m-hafnium oxide, Si_Hf-Sn_Hf complex, charge -1, spin 1/2, about C1 symmetry, nucleus: O with 2 Hf at 2.01 to 2.11 Å and 1 Sn at 2.07 Å, 2.07 Å from the atom with the most spin / r2SCAN on HSE06 geometries (remark: this charge is never the stable one) / quadrupole coupling eQVzz/h of ¹⁷O -1.98 MHz / net spin on the atom (in its Voronoi cell) 0.061 electrons
corundum (alumina), Cr_Al, charge +1, spin 1, about C1 symmetry, nucleus: O with 1 Cr at 1.87 Å and 3 Al at 1.88 to 2.01 Å, 1.87 Å from the atom with the most spin / r2SCAN on HSE06 geometries / quadrupole coupling eQVzz/h of ¹⁷O -2.72 MHz / net spin on the atom (in its Voronoi cell) 0.024 electrons